Task: estimate the B3LYP-D4/C-PCM with 12 explicit outer waters result for YCl(H2O)7²⁺ (aq) (DD-8 geometry, singlet) (remark: a species may have a lower form).
Answer: mean bond length ⟨Y–Cl⟩ 2.875 Å, mean Y–O(water) bond distance 2.419 Å, number of hydrogen bonds accepted from the solute by outer-shell water molecules 14 and number of H-bonds accepted from outer-shell waters 7